Simulation summary

[PET-OMAD-S+D3(BJ) (machine-learned potential)] Mg3 N3 P1 (space group P6_3/mmc), under 4.5 GPa: volume = 12.3 Å³ per atom
[DFT (r2SCAN)] Fe6 Ga6 Mn1 (space group Immm): lattice constant a = 4.951 Å, unit-cell parameter b = 8.412 Å, lattice parameter c = 8.555 Å, ρ_calc = 7.535 g/cm^3, mean nearest-neighbour distance = 2.510 Å
[PET-OMat-S (machine-learned potential)] La2 Mg1 O6 Ta1 (space group R-3) (remark: without LO-TO splitting): highest Γ-point phonon frequency = 691 cm⁻¹
[vdW-DF-C09] Ba1 Rh3 Zn2 (space group P6/mmm), -3.6% (0001) biaxial strain, out-of-plane dimension fixed: energy relative to the unstrained structure = 43.36 meV atom⁻¹, average in-plane stress (tensile positive) = -12.18 GPa
[WC] Cd2 Pb3 S3 Se2 (space group R-3m): volume = 24.3 Å³ per atom
[DFT (r2SCAN)] Ca1 Fe1 Ge2 Ir1 (space group C2): volume = 17.6 Å³ per atom
[WC] Fe1 Hf3 Rh2 (space group P4/mmm), +2.4% (001) biaxial strain: net magnetic moment μ = 0.12 Bohr magnetons per atom
[MACE-MPA-0 (machine-learned potential)] Ga2 Na1 Zn1 (space group Cmcm): frequency of the lowest Γ-point optical mode (negative values denote imaginary frequencies) = 66.71 cm⁻¹
[HSE06+D3(BJ)] C12H10Cl2HgN2O4 (space group P-1), under 1.5 GPa: computed Eg (direct) = 3.186 eV
[hybrid DFT (HSE06)] HfTaAg (space group P4/nmm): frequency of the lowest Γ-point optical mode (negative values denote imaginary frequencies) = 71.85 cm⁻¹
[hybrid DFT (HSE06)] As3 In4 P1 Rb4 (space group P1), with the lattice vectors of K4In4As3P: computed VBM–CBM gap = 1.02 eV
[DFT-PBEsol] Ga2 In3 N7 Sc2 (space group I4mm), under 4 GPa: volume = 11.2 Å³ per atom